When the surface step HCOOH* + F* → HCOO* + HF* on an Ru(0001) slab carrying 11.8 preadsorbed F atoms per nm² (surface cell area 1.02 nm²) is calculated with harmonic transition-state theory on optB88-vdW//rev-vdW-DF2 (remark: the same calculation in rev-vdW-DF2 missed its lab check on clean surfaces' barriers; only an estimate, as no saddle converged), the log10 of the forward rate constant in s⁻¹ at 200 °C, per site at unit coverages is 1.5, the log10 of the forward rate constant in s⁻¹ at 300 °C, per site at unit coverages is 3.4 and the log10 of the forward rate constant in s⁻¹ at 400 °C, per site at unit coverages is 4.8.